Computed values

According to HSE, Cd3 Se1 Te5 Zn3 in P3m1 (at 1.5 GPa) has a volume per atom of 30.1 Å3/atom.

According to GGA-PBEsol, Cu1 K1 S1 in Cmcm has a lowest ω_opt(Γ) (< 0 if imaginary) of 61.51 cm^-1, a mean clamped-ion dielectric constant of 3.837 and a zero-frequency electronic refractive index (directional average) of 1.959.

According to PET-MAD-S 1.6 (machine-learned potential), In1 Na1 S2 in R3m has an E_form of -1.11 eV/atom.

According to RPA@r2SCAN, Al2 Pt1 Rh1 in I4/mmm (remark: doubtful: it includes the strain energy of another functional's geometry) has an E_form of -1.04 eV/atom.

According to HSE, Hf1 O8 Ti1 Zr2 in Pm (+3% biaxial strain in the (001) plane) has a calculated E_g of 4.88 eV.

At the PET-MAD-S 1.6 (machine-learned potential) level, ordered Sr0.8Ba0.2S in I4/mmm shows a Voigt–Reuss–Hill shear modulus of 33.27 GPa, an E_VRH of 82.08 GPa, a c11 of 93.40 GPa, a c12 of 40.89 GPa, a c13 of 19.66 GPa and a c33 of 114.9 GPa.

According to HSE, Ba1 Bi1 In3 in Fmm2 has a volume per atom of 33.2 Å3/atom.

According to SCAN+rVV10, Mg1 P1 Sc1 Y2 in P4/mmm has an E_form of -0.62 eV/atom.

At the DFT-LDA level, Al1 Ga1 In1 N3 in P3m1 (at 5 GPa) shows a calculated E_g of 1.02 eV.

At the GGA-PBEsol level, Ba2 Cr1 O6 Sb1 in Fm-3m (+1.5% biaxial strain in the (111) plane) shows a calculated E_g of 0.00 eV.

According to GGA-PBEsol, Al4 As2 In1 P3 in Imm2 has a polycrystalline P-wave velocity of 6.133 km s⁻¹, a polycrystalline shear wave velocity of 3.408 km s⁻¹ and an elastic Debye temperature θ_D of 401.5 K.

According to HSE, Ba1 Mn1 N3 in Cmcm has an E_form of -0.10 eV/atom.